First-principles data

Sn substituting for Al in Mn2AlB2 MAB phase (Cmmm) (1 in 5) was studied in PBEsol+DMFT, where its largest lasting moment of a d shell in the paramagnet equals 0.525 μB and its largest instantaneous moment of a d shell equals 1.897 μB.
Within PBEsol+DMFT, Co2FeAl (#225) is found to have a largest lasting moment of a d shell in the paramagnet of 2.546 μB and a largest instantaneous moment of a d shell of 2.762 μB.